Calculated properties

cubic Y2C (Fd-3m, #227); r²SCAN; mean net atomic charge of Y from Bader analysis: 1.38 e; mean net atomic charge of C from Bader analysis: -2.44 e